Calculated properties

Within rev-vdW-DF2, the reaction Pt(MeCp)* + H* → Pt* + MeCpH* on Pt(111) (MeCpH: 1-methylcyclopentadiene) is found to have a Pt–C distance in the transition state, breaking bond of 2.23 angstrom, a C-H bond length in the transition state (forming bond) of 1.35 angstrom, a TS imaginary mode frequency with a frozen slab (absolute value) of 411 cm⁻¹, a Q_ads^TS (Bader, net) of 0.18 e and a ZPE difference between transition state and initial state of 0.02 eV.

A P_N center in beta-N4Si3 (on the N site with 3 Si neighbours at a mean 1.74 Å, net spin 1 μB at charge -1 and 0 μB at charge -2, in a metastable form at charge -2) was studied in HISS + one-dimensional multiphonon theory with HSE06 coupling (remark: one charge is never the lowest (negative U); such values missed their lab check badly, and real capture can be far faster), where its direct multiphonon electron capture cross-section at 300 K, charge state -1 equals 4e-19 cm².

Within r²SCAN+rVV10, the reaction SiH2(g) + H* → SiH3* (insertion in a surface bond) at a surface Si atom on H-covered Si(001)-2×1, with one Ge atom just under the site (2.36 nm² cell) (remark: a structure isn't fully relaxed) is found to have a difference in zero-point energy between the product and the separated reactants (product minus reactants) of 0.15 eV.

Within HSE06 hybrid DFT, an O vacancy with added N near the interface of amorphous Al2O3 on bixbyite In2O3(001) (4.7 Å into the bixbyite In2O3 from interface 1) (remark: one site in one model; shallow levels aren't counted) is found to have a stable defect charge at EF = 0, with EF measured from the VBM of bixbyite In2O3 of 3 e and a q_stable (EF = E_CBM of bixbyite In2O3) of -1 e.

monoclinic (P21/c) ZrO2 (clamped to the polar phase's (011) plane at -2% biaxial strain, in its own lowest orientation) was studied in r²SCAN+rVV10, where its β equals 96.6 deg, its volume per cation equals 35.74 Å^3 and its mean in-plane stress (tensile positive) equals 4.1 GPa.

An O atom (bonded to 2 In and 1 Ga; 3.45 Å from the defect) at interstitial H (charge -1; as a hydroxyl; nearest metals Ga at 2.4 Å, In at 2.5 Å, Zn at 2.5 Å, In at 2.8 Å and In at 2.8 Å) in a-InGaZnO4 obtained at a quenching rate of 270 K ps⁻¹ was studied in r2SCAN meta-GGA (remark: not checked against measurements; a learned potential made the glass; metals trap two of the electrons, and in HSE06 such forms are almost never as stable as charge +1; includes a lasting rearrangement of the glass; without the cell's charged background, about 0.2 eV higher per unit of positive charge; with the core hole its sign may differ), where its initial-state O 1s core-level binding energy shift relative to the O average in the defect-free film equals -0.46 eV and its O 1s binding energy shift without final-state effects, relative to the same atom in the absence of the defect equals -0.09 eV.

An In atom (neighbours O at 2.05, 2.07, 2.07 and 2.10 Å; nearest metal Ga at 2.98 Å; 2.12 Å from the defect) at an O vacancy (charge +2; the missing O was bonded to 4 In; nearest metals In at 2.1 Å, In at 2.2 Å, In at 2.6 Å, In at 2.9 Å and In at 3.5 Å) in amorphous oxide with a metal composition of In:Ga:Zn = 2:1:1 was studied in HSE06 ΔSCF on r²SCAN geometries (remark: not checked against measurements; a learned potential made the glass; without the cell's charged background, about 0.2 eV higher per unit of positive charge), where its core-electron binding energy shift ΔCEBE of In 3d from the In mean in the defect-free film equals 0.31 eV.

Within r2SCAN meta-GGA, the asymmetric 33.6° grain boundary (-2 -13 5)/(-3 -3 2) (Σ33) in bcc Nb is found to have an interfacial excess volume per unit area of 0.12 angstrom and a shortest niobium-niobium distance of 2.52 angstrom.

Er-doped monoclinic Hf0.5Zr0.5O2 (P21/c) with Er on 18.8% of cation sites and charge-compensating vacancies on 4.69% of O sites (stress-free, one quasi-random Hf13Zr13Er6O61 cell) was studied in HSE06 on r²SCAN+rVV10 geometries (remark: not checked against measurements; 4f levels left out), where its calculated bandgap energy (counting any defect levels) equals 5.19 eV.

Within ωB97M-V without VV10//ωB97X-D3(BJ), gaseous GeCl4(NHMe2) (name: tetrachloro(dimethylamine)germanium) is found to have an electric dipole moment of 6.35 D.

Within r2SCAN meta-GGA, a Co_i center in 4H-CSi (net spin 2 μB at charge +1 and 1 μB at charge 0, in a metastable form at charge 0) (remark: one charge is never the lowest (negative U); this method missed its lab check) is found to have an E(+1/0) - E_VBM of 1.70 eV and an E_CBM - E(+1/0) of 0.91 eV.

Within ωB97M(2)//PBE0-D3(BJ), the gas-phase reaction AsH3 + NH3 → AsH2(NH2) + H2 (remark: not checked against measurements; the barrier from the reactants' complex may be much higher) is found to have an enthalpy of activation at 298 K (one step, relative to separated reactants) of 249.6 kJ/mol.

Within r2SCAN meta-GGA, amorphous Ga-Zn oxide (Ga:Zn = 2:1) (remark: a learned potential made the glass) is found to have a Ga–O bond length (mean) of 1.879 angstrom, a Zn–O bond length (mean) of 2.002 angstrom, a mean Ga coordination number of 4.24, a mean Zn coordination number of 4.12 and a mean O coordination number of 3.15.

Within RPBE on rescaled rev-vdW-DF2 geometries, substitutional Sb at the Mo site 4.1 Å below the Si-terminated Mo3Si(110) surface (remark: the same calculation in rev-vdW-DF2 missed its lab check on pure metals) is found to have a substitution energy of Sb for Mo (Sb referenced to gas-phase SbH3 minus 3/2 H2, Mo to solid Mo) of 2.01 eV.

Within rev-vdW-DF2, adsorbed Co(CH2CHCH2) on Al/Co-terminated CoAl(110) (remark: the program warned about an electronic state) is found to have a shortest bond between an Co atom of the adsorbate and an Co atom of the surface of 2.22 angstrom, a shortest Co–Al bond length between adsorbate and surface of 2.59 angstrom, a longest Co-C bond length in the adsorbate of 2.05 angstrom, a longest C-H bond length in the adsorbate of 1.10 angstrom and an intra-adsorbate C–C bond length of 1.41 angstrom.

the aqueous cleavage of the Hf-O bond of Hf(OH)3-OAl(OH)2(H2O) (a cluster model of doped or mixed HfO2) by acid hydrolysis with H3O⁺ (3 further explicit waters, etchant at 1 mol/L, hydrolysis) was studied in ωB97M-V/C-PCM//B3LYP-D4 (remark: this method missed its lab check; the metal has fewer neighbors than in many solids, so may react far more easily than its film; the metal may hold too few waters; ωB97M-V's barriers on metals are below measured ones; forms with a further bridge, which can be much lower, were left out), where its Gibbs free energy barrier at 25 °C (largest rise from the reactants or any preceding minimum) equals 53.2 kJ/mol and its log₁₀(k_TST/s⁻¹) per bond (25 °C, [etchant] = 1 M) equals 3.5.